Computed values

compound; space group; system; functional; remark; result
sapphire (aluminium oxide); -; Bi at the Al position, uncharged defects at 1E20/cm3, mean over crystal directions; HSE06 (partly with r2SCAN force constants) + T-matrix and Boltzmann transport; "the same calculation in r2SCAN missed its lab check; may not be converged in the phonon mesh"; "lattice thermal conductivity at 300 K with defect scattering from the mass difference only 26.2 W m⁻¹ K⁻¹; κ_L (300 K, defect IFC perturbation only) 29.7 W m⁻¹ K⁻¹"
bare Ru(0001) surface; -; "bis(ethylcyclopentadienyl)ruthenium adsorbed on a full inhibitor layer of ethanol (bound by EtOH → C2H5O* + ½ H2; 5.7 per nm²), less one molecule per cell,, 1.57 nm² cell"; rev-vdW-DF2//r2SCAN+rVV10; not checked against measurements; ΔE_ads for the molecularly adsorbed state (negative = stable) -0.61 eV
reaction H2O* + O* → 2 OH* on Si-terminated tetragonal MoSi2(112) precovered with 14.5 O per nm²; -; 1.24 nm² cell; harmonic transition-state theory on optB88-vdW//rev-vdW-DF2; "the same calculation in rev-vdW-DF2 missed its lab check on clean surfaces' barriers; the surface itself rearranges; the layer rearranges into a lower form than its reference; the layer has a lower arrangement that the search missed; may include a further rebuilding of the surface"; common logarithm of the rate constant of the back reaction in s⁻¹ per site, at 300 °C and unit coverages 10.3
amorphous SiO2 surface with an OH density of 4.1 nm⁻²; -; "methoxo(methyl)bis(methylcyclopentadienyl)hafnium adsorbed on a full inhibitor layer of butylphosphonic acid (bound by BuPO3H2 + OH* → PC4H10O3* + H2O; 3.4 per nm²), less one molecule per cell,, 1.45 nm² cell, gas at 10 Pa"; transition-state theory on rev-vdW-DF2//r2SCAN+rVV10; "not checked against measurements; a better pose may have been missed; one patch of a glass that a learned potential made; the slab has a lower form; with estimated vibrations"; common logarithm of the fraction of sites occupied by the intact molecule at equilibrium at 250 °C, disregarding reactions -7.7
Y single atom on defective free-standing 1H-MoSe2 monolayer with one missing Mo atom; -; at its deepest site; r2SCAN+rVV10; -; "normal distance to the central plane of the 2D layer 0.00 angstrom; Y Bader charge 1.74 e; minimum Y–Se separation 2.74 angstrom; minimum Y–Mo separation 3.43 angstrom"
HfSiO4; I41/amd; vacancy of O, charge 0, atom: Si with 3 O at 1.68 Å, 1.4 Å from the defect; r2SCAN; the vacancy's electrons may be shared out unevenly; "net Bader charge on Si in the ground state 1.89 e; Δq_Bader(Si) relative to the pristine bulk -1.30 e"
C2H2(ads) → CHC(ads) + H(ads) on CoSi(100) with mixed Co/Si termination; -; -; r2SCAN+rVV10//rev-vdW-DF2; "the same calculation in rev-vdW-DF2 missed its lab check; the slab's lower magnetic state isn't used"; "barrier height from the adsorbed reactant to the transition state 0.74 eV; apparent activation barrier, referenced to the gas-phase reactant -1.52 eV"
germanium; -; pair made of a substitutional Sb dopant and a substitutional C dopant (Sb_{Ge}–C_{Ge}), at the measured lattice, charge +1, atom: Ge with 1 C at 2.10 Å and 3 Ge at 2.49 to 2.50 Å, 2.1 Å from the defect; r2SCAN ΔSCF; "such values missed their lab check; one k-point can split like atoms by about 0.3 eV"; "Ge 2p XPS chemical shift relative to the defect-free host 0.56 eV; initial-state term of ΔE_B(Ge 2p) (defective minus perfect crystal) 0.49 eV; core-hole screening component of the germanium 2p XPS chemical shift vs. the defect-free crystal 0.07 eV"
aluminum nitride; -; B at the N position (B_{N}), charge +4, B relaxed off the site, like an interstitial beside a vacancy; r2SCAN + T-matrix; "not checked against measurements; the defect's scattering is probably a little low; a weak resonance can come from the cell's size"; frequency of resonant phonon scattering 4.3 THz
gaseous PdS⁺; -; cation of: palladium monosulfide; ωB97M-V//ωB97X-D3(BJ); -; GS spin multiplicity 4
an α-In2Se3-type monolayer of In2Se3; -; at -4% biaxial strain, in a form that is polar, but stacked as AbBaC, on the polar form's lattice; LDA; not checked against measurements; energy relative to the polar phase 19.74 meV per 5-atom cell
first transition state in the aqueous cleavage of the Si-O bond of Si(CH3)2(OH)-OSiH3 (a cluster model of a low-k organosilicate) by OH⁻; -; "3 further explicit waters, etchant at 1 mol/L, associative path; at this point: Si-O forms"; B3LYP-D4/C-PCM; -; "Si–O distance to the leaving group 1.710 angstrom; absolute value of the imaginary frequency 113 cm^-1; length of the partially formed Si-O bond 2.476 angstrom; angle between the incoming and leaving groups at the reaction center 173 deg"